Calculated properties

## KNaNiF6 (space group F-43m)
r2SCAN+U results
calculated min. direct gap: 2.88 eV

## GeSbAs (space group Pnma, orthorhombic), gap: own, wavelength: 589, thickness: 500
r2SCAN with independent particles and r2SCAN's gap, where absorption reaches 1 per μm results
photon energy at α = 1 × 10⁴ cm⁻¹: 0.56 eV